First-principles data

[DFT (r2SCAN)] Ge_2Si≡Ge• centre near the interface of SiO2 on relaxed Si0.25Ge0.75(001), 0.5 Å into the Si0.25Ge0.75 from interface 2, total charge 0, reaction: Ge• + H2 → Ge-H + H (remark: one path at one site in one model; the released atom ends up bonded, not free; the reactants have a lower arrangement; the same calculation in HSE06 missed its lab check): energy of the initial state relative to the neutral dangling bond alone and H2 in the gas = 0.67 eV
[DFT (r2SCAN)] 4H-SiC, gold-for-silicon substitution, on the 2b site with 4 C neighbours at a mean 1.89 Å: Bader charge of the Au atom (defect charge +2) = 0.38 e, Bader charge of the Au atom (defect charge +1) = 0.32 e, Bader charge of the Au atom (defect charge 0) = 0.25 e, Bader charge of the Au atom (defect charge -1) = 0.18 e, Bader charge of the Au atom (defect charge -2) = 0.08 e, Bader charge of the Au atom (defect charge -3) = -0.04 e
[PBEsol on HSE06 geometries] zincite (ZnO), hydrogen–copper defect pair (H_i–Cu_Zn), charge +1, spin 1/2, about Cs symmetry, nucleus: Zn with 4 O at 1.96 to 2.02 Å, 3.04 Å from the atom with the most spin, mean of 2 alike (remark: the isotropic part lacks core polarization): isotropic ⁶⁷Zn hyperfine coupling a = -2.83 MHz, axial ⁶⁷Zn hyperfine coupling b (A∥ = a + 2b) = -0.56 MHz
[PBEsol on HSE06 geometries] zinc-blende BN, boron self-interstitial, charge +2, spin 1/2, about C3v symmetry, nucleus: N with 4 B at 1.57 Å, 2.26 Å from the atom with the most spin (remark: this charge is never the stable one): isotropic ¹⁴N hyperfine coupling a = 19.6 MHz, axial ¹⁴N hyperfine coupling b (A∥ = a + 2b) = 0.46 MHz, quadrupole coupling eQVzz/h of ¹⁴N = -0.29 MHz, net spin on the atom (in its Voronoi cell) = 0.013 electrons